Calculated properties

zirconium tungsten vanadium oxide (Zr2WVO8) in Cmmm, No. 65; r²SCAN; electronic DOS in a window of about ±0.4 eV centered on the Fermi energy 0.292 states/eV per atom; spin polarization P close to the Fermi level 71.25 %; max. atomic spin moment ms 1.942 μ_B
TaWMo2P4 in P-6m2; SevenNet-l3i5 (machine-learned potential); E_form -0.23 eV/atom
ZnHgSeTe in R3m; SevenNet-0 (machine-learned potential); C44 10.66 GPa; polycrystalline Poisson's ratio ν (Hill average) 0.368; speed of sound (longitudinal, polycrystalline) 2.971 km s⁻¹; transverse wave speed cT in a polycrystalline solid 1.359 km s⁻¹; Debye characteristic temperature from elastic data 146.7 K
ordered ZrS0.75SeTe0.25 in Cm, No. 8; PBE+D3(BJ); electronic DOS in a window of about ±0.4 eV centered on the Fermi energy 0.375 states/eV per atom
indium in I41/amd, No. 141; r²SCAN; average distance from each atom to its closest neighbor 3.077 Å; unit-cell edge length a 5.956 Å; lattice parameter c 3.097 Å; mean distance between the indium site and the 6 closest atoms 3.084 Å
ordered SrCuSi0.5Ge0.5 in Pmm2, No. 25; PBE (remark: doubtful: it includes the strain energy of another functional's geometry); E_form -0.36 eV/atom
AlGa2Sb3 in Imm2, at 8 GPa; WC; atomic volume 26.1 Å^3/atom
SnMoS2Se2 in P-6m2, No. 187; PBE+D3(BJ); E_form -0.42 eV/atom
intermetallic Fe2CoNi in P4/mmm, No. 123; r²SCAN+rVV10 (remark: doubtful); spin polarization P close to the Fermi level -72.47 %
HgZnTe2 in R3m, +3.6% biaxial strain in the (11-20) plane, other dimensions held; PBE; average distance from each atom to its closest neighbor 2.794 Å; shortest bond length from Hg to its first coordination sphere 2.894 Å; longest Hg bond length in the first coordination shell 2.940 Å
GeSi2N4 in P21/m, No. 11, uniaxial strain ε = +0.8% along [001]; PET-OMAD-S (machine-learned potential); energy relative to the unstrained structure 0.606 meV per atom; uniaxial normal stress (compression negative) 2.200 GPa
AlNbO4 in P-421m; PBEsol; mass density 4.826 g/cm^3; average distance from each atom to its closest neighbor 1.885 Å; unit-cell edge length a 4.702 Å; lattice parameter c 5.723 Å; mean distance between the niobium site and the 6 closest atoms 1.972 Å